Calculated properties

When InP/AlAs0.75Sb0.25, pseudomorphic on InP(001) is calculated with HSE06 + SOC, the Ec(AlAs0.75Sb0.25) - Ec(InP) is 0.419 eV, the Ev(InP) - Ev(AlAs0.75Sb0.25) is -0.304 eV, the calculated band gap of InP is 1.384 eV and the calculated band gap of AlAs0.75Sb0.25 is 1.500 eV.
When Fdd2 Sr3P4(010) on P-421m BaSe3(101) is calculated with r²SCAN+rVV10, the work of separation W_sep is 0.85 J/m2, the shortest nearest-neighbour distance across the interface is 2.34 Å and the interfacial dipole is -0.45 eV.
We ran a dielectric-dependent hybrid + SOC on β-Al0.5Ga1.5O3/β-Al1.25In0.5Ga0.25O3 on β-Al0.5Ga1.5O3(001) and found that its Ec(β-Al1.25In0.5Ga0.25O3) - Ec(β-Al0.5Ga1.5O3) is 0.039 eV, its calculated band gap of β-Al0.5Ga1.5O3 is 5.547 eV and its calculated band gap of β-Al1.25In0.5Ga0.25O3 is 5.603 eV.
When Ba0.5Sr0.5Zr0.5Ti0.5O3/LaScO3 on Ba0.5Sr0.5Zr0.5Ti0.5O3(001) is calculated with a dielectric-dependent hybrid + SOC, the Ev(Ba0.5Sr0.5Zr0.5Ti0.5O3) - Ev(LaScO3) is -0.016 eV, the calculated band gap of Ba0.5Sr0.5Zr0.5Ti0.5O3 is 4.225 eV and the calculated band gap of LaScO3 is 6.168 eV.